Calculated properties

| Crystal | Symmetry | Case | Method | Remark | Result |
|---|---|---|---|---|---|
| monoclinic HfO2 | P21/c | Ir on Hf's site, charge +2, spin 3/2, about C1 symmetry, nucleus: O with 1 Ir at 1.88 Å and 2 Hf at 2.29 to 2.33 Å, 1.88 Å from the atom with the most spin | HSE06 | the ground state is unsure | ¹⁷O hyperfine coupling (Axx + Ayy + Azz)/3 -10.3 MHz; anisotropic part b of the ¹⁷O hyperfine interaction (A∥ = a_iso + 2b) -10.8 MHz; ¹⁷O nuclear quadrupole coupling e²Qq/h -5.09 MHz; electric field gradient asymmetry parameter 0.41; spin density integrated over the atom's Voronoi cell 0.360 electrons; s-orbital spin population in the atom's PAW sphere 0.006 electrons |
| a-InGaZnO4 (6.9 OH/nm²) | - | band of the rock of CH3 bonded to C (mixed with the twist of CH2 bonded to C and Zn; the higher in wavenumber of 2 such; one mode per cell) at the reacting site after the step O-H* + ZnEt2 → O-ZnEt* + C2H6, cell covering 1.2 square nanometres | rev-vdW-DF2 | such values missed their lab check in r2SCAN+rVV10; one small patch, and a learned potential made the glass; the product may have lower forms | harmonic frequency 1214 cm-1 |
| Q³ α-cristobalite SiO2(101) surface (4.9 SiOH nm⁻²) | - | band of the Si-O stretch of OH bonded to Si (mixed with the bend of OH bonded to Si; motion of the slab's own bonds; the lower in wavenumber of 2 such; 3 modes per cell) at the reacting site before the step Al-O-H* + HfCl4 → Al-O-HfCl3* + HCl (earlier: AlMe3 monomer binds at O-H and loses Me as CH4, then H2O replaces the grafted group's Me with OH, releasing CH4 (twice)), cell covering 1.6 square nanometres | r2SCAN+rVV10 | not checked against measurements | infrared intensity per cell for polarization perpendicular to the surface 370 km/mol |
| OH-terminated α-Al2O3(1-102) with terminal and bridging OH densities of 4.1 and 4.1 nm⁻², respectively | - | O atom (bonded to C, and to Al of the surface; accepting an H bond from O) of intact adsorbed acetic acid, at a coverage of 0.82/nm² | HSE06 ΔSCF on r2SCAN+rVV10 geometries | a bond of the surface opens | O 1s BE (vs. E_vac of the adsorbate-free surface, one-point calibration to experiment) 536.41 eV; O 1s chemical shift referenced to the substrate's own O 1s line 0.65 eV |
| initially unpassivated cubic TaN(100) with oxygen adsorbed to an areal density of 20.8 atoms/nm² | - | reaction 1/2 O2(g) → O(surface), simulation cell with a 0.77 nm² cross-section parallel to the surface | rev-vdW-DF2//r2SCAN+rVV10 | not checked against measurements; a rebuilt layer, which a real surface needn't reach; r2SCAN+rVV10's magnetism here may be an artefact; the slab may be too thin; the starting surface has a lower form | avg. reaction energy, zero to current coverage -4.11 eV; avg. reaction energy, initial coverage 15.6 nm⁻², final coverage as stated -4.23 eV |
| cubic MgO (magnesia) | Fm-3m, #225 | Sc–B defect pair (Sc_Mg–B_Mg), charge +1, spin 1/2, about Cs symmetry, nucleus: Sc with 6 O at 2.04 to 2.19 Å, part of the defect, 3.45 Å from the atom with the most spin | DD-PBE0 on HSE06 geometries | - | spin density integrated over the atom's Voronoi cell -0.001 electrons |
| bare Ir(111) | - | Ta atom (bonded to 4 N, and to Ir of the surface) of intact adsorbed Ta(NtBu)(NEt2)3, coverage 0.63 per nm² | RPBE ΔSCF on r2SCAN+rVV10 geometries | its lab check passed, but had no case like this; its calibration, in a metal, may not carry over; less sure for a transition metal in a compound | BE(Ta 4f7/2) relative to the Fermi edge with single-line experimental calibration 23.68 eV |
| Ga2O3 in the amorphous state | - | O atom (bonded to 3 Ga; 1.97 Å from the defect) at an O vacancy (charge +2; the missing O was bonded to 4 Ga; nearest metals Ga at 2.1 Å, Ga at 2.1 Å, Ga at 2.3 Å, Ga at 2.4 Å and Ga at 3.1 Å) | r2SCAN | not checked against measurements; a learned potential made the glass; without the cell's charged background, about 0.2 eV higher per unit of positive charge; with the core hole its sign may differ | initial-state O 1s core-level binding energy shift relative to the O average in the defect-free film 0.96 eV; ΔEB(O 1s, initial state) with respect to the same site in the defect-free cell 0.80 eV |
| initially adsorbate-free β-Si3N4(0001) surface in a rearranged configuration, carrying adsorbed H at 9.3/nm² | - | reaction 1/2 H2(g) → H(surface), simulation cell with a 1.50 nm² cross-section parallel to the surface | r2SCAN+rVV10 | not checked against measurements; a rebuilt layer, which a real surface needn't reach; its edge-sharing tetrahedra may be unusually reactive | avg. reaction energy, zero to current coverage -1.29 eV; avg. reaction energy, initial coverage 5.3 nm⁻², final coverage as stated -1.25 eV |
| α-Ga2O3 (R-3c) containing 2.6×10²¹ cm⁻³ substitutional F on O sites (4.17% site fraction) | - | neutral dopants in a periodic supercell, undoped r2SCAN lattice parameters, without SOC | HSE06 on r2SCAN geometries | this method missed its lab check | m*_opt (undoped host, rigid bands, same electron concentration) 0.513 mₑ; unscreened intraband plasma energy ħω_p of the dopant-free host with the Fermi level rigidly shifted to the same electron density 2.64 eV |
| hexagonal lanthana | P-3m1, #164 | Si–N defect pair (Si_La–N_O), charge +1, spin 1/2, on the O site with 6 La at a mean 2.73 Å, about Cs symmetry, nucleus: O with 4 La at 2.33 to 2.41 Å, 3.0 Å from the atom with the most spin, mean of 2 alike | HSE06 | this charge is never the stable one | principal component of A(¹⁷O) with the smallest absolute value 0.55 MHz; intermediate-magnitude principal value of the ¹⁷O hyperfine tensor 0.87 MHz; ¹⁷O HFC principal value Aii (greatest in magnitude) -1.92 MHz; core correction A1c to the ¹⁷O Fermi-contact hyperfine coupling 0.44 MHz |
| 4H-silicon carbide | - | F–B defect pair (F_C–B_Si), 4H polytype, charge +1, spin 1/2, on the hexagonal site of Si and the quasi-cubic site of C, about C1 symmetry, nucleus: Si with 4 C at 1.88 to 1.89 Å, 2.9 Å from the atom with the most spin | PBEsol on HSE06 geometries | this charge is never the stable one; rough, as it's sensitive to the k-mesh; the isotropic part lacks core polarization | Fermi-contact hyperfine coupling a for silicon-29 -48.8 MHz; A_dip(²⁹Si) (A∥ = A_iso + 2A_dip) -1.72 MHz |
| a-InZnO (In:Zn = 2:1) | - | In atom (bonded to 5 O; to 6 O without the defect; 2.61 Å from the defect) at two interstitial H from a split H2 (charge 0; as one H on metal and a hydroxyl; the metals nearest to either H are Zn at 1.8 Å, In at 2.0 Å, Zn at 2.5 Å, In at 2.6 Å and In at 2.6 Å) | LAK on r2SCAN geometries | such values missed their lab check, which had only other elements; a learned potential made the glass | ¹¹⁵In C_Q 218 MHz |
| AlN(0001) slab with F at three per four uppermost Al atoms, after 2.0 N per nm² were each swapped for 3 F | - | simulation cell with a 1.00 nm² cross-section parallel to the surface | rev-vdW-DF2//r2SCAN+rVV10 | a rebuilt layer, which a real surface needn't reach; the polar slab has an unscreened field | E_vac(modified) − E_vac(unmodified), each relative to the potential deep in the slab -0.46 eV |
| Ir substituting for one Ru atom at a depth of 3.0 Å in Ru(10-10) | - | - | BEEF-vdW on rescaled rev-vdW-DF2 geometries | the same calculation in rev-vdW-DF2 missed its lab check on pure metals | Ir_Ru defect formation energy with chemical potentials from solid Ir and solid Ru -0.12 eV; segregation energy relative to the equivalent site 4.6 Å below the surface (negative if this site is favored) 0.11 eV |
| ligand-exchange reaction CpNi(allyl) + GeH4 → CpNiH + GeH3CH2CHCH2 in the gas phase | - | - | collision-limit rate theory on CCSD(T)//ωB97X-D3(BJ) | not checked against measurements; no saddle was found, and the real rate may be far lower; a large T1 diagnostic; needs a change of spin, so may be far slower; a second search found a slower path, over a saddle | upper bound on log10(k∞/cm³ molecule⁻¹ s⁻¹) on the singlet surface at 100 °C -29.9; upper bound on log10(k∞/cm³ molecule⁻¹ s⁻¹) on the singlet surface at 200 °C -24.8; upper bound on log10(k∞/cm³ molecule⁻¹ s⁻¹) on the singlet surface at 300 °C -21.4; upper bound on log10(k∞/cm³ molecule⁻¹ s⁻¹) on the singlet surface at 400 °C -19.0 |
| a-InGaO (In:Ga = 1:5) | - | Ga atom (bonded to 5 O; 3.82 Å from the defect) at an O vacancy holding one H (charge -1; as H on metal; the missing O was bonded to 1 In and 2 Ga; nearest metals Ga at 1.8 Å, In at 2.1 Å, Ga at 2.1 Å, Ga at 3.4 Å and Ga at 3.6 Å) | HSE06 on r2SCAN geometries | such values missed their lab check; a learned potential made the glass; metals trap two of the electrons, and in HSE06 such forms are almost never as stable as charge +1 | gallium-71 quadrupolar coupling C_Q -12.8 MHz |
| wurtzite-structure ZnO containing 4.17 at.% sodium and 4.17 at.% boron relative to total cations | - | fully relaxed, one Zn44Na2B2O48 SQS, lowest unconstrained polarization switching pathway found for 48 f.u. | LDA | not checked against measurements | ΔEsw (switching barrier) 56.8 meV per formula unit |
| rutile stannic oxide | - | O interstitial, net spin moment: 1 μB for charge +1, 0 μB for charge 0 | DD-r2SCAN | such values missed their lab check | emission bandwidth at 0 K for electron capture by a center of charge +1 0.56 eV |
| the reaction (CH3)3CNH2* → (CH3)3CNH* + H* on Mo(110) precovered with 1.7 C6H6 per nm² | - | 1.75 nm² cell | optB88-vdW//rev-vdW-DF2 | the same calculation in rev-vdW-DF2 missed its lab check on clean surfaces' barriers | activation energy from the adsorbed reactant 0.80 eV |
| the reaction AlCl3* → AlCl2* + Cl* on Al/Ni-terminated NiAl(110) precovered with 8.5 CO per nm² | - | 0.94 nm² cell | rev-vdW-DF2 | this method missed its lab check on clean surfaces' barriers; the barrier may be too high, as the path starts above the reactants' lowest state; the saddle has no imaginary mode on a rigid slab; it binds differently on the clean surface | ΔΔE_TS (covered − clean, each vs. gas phase) 1.12 eV |
| orthorhombic TiSi2 (titanium disilicide) | Fddd, #70 | randomly distributed substitutional Ga on Si sites, 18% of Si sites, equivalent to 11.9 per 100 total lattice sites | PBEsol | - | root mean square deviation (RMSD) of atomic positions from the lattice sites 0.05 Å; ε_max, largest principal strain against the volume-matched perfect crystal, in any cell, ±2 pp 0.2 % |
| a shorted capacitor of polar (Pca21) ZrO2 (111) between Ru(0001) electrodes | - | 6 cation planes thick, hcp Ru strained to fit the film, abrupt single-domain model, polarization counted from cubic fluorite, with 1/2 O added for each outermost cation at its top interface, polarized toward the top interface | LDA on r2SCAN+rVV10 geometries | not checked against measurements | out-of-plane electric field Ez inside the film (negative if antiparallel to P) 3.1 MV/cm |
| c-boron nitride | - | Co atom occupying a B lattice site, charge -1, spin 3/2, about Td symmetry, nucleus: N with 3 B at 1.50 Å and 1 Co at 1.82 Å, 1.82 Å from the atom with the most spin, mean of 4 alike | PBEsol on HSE06 geometries | - | isotropic ¹⁴N hfcc 1.05 MHz; ¹⁴N anisotropic hyperfine constant b (A∥ = a + 2b) 2.13 MHz; ¹⁴N quadrupole coupling constant e²qQ/h -1.59 MHz; spin density integrated over the atom's Voronoi cell 0.127 electrons |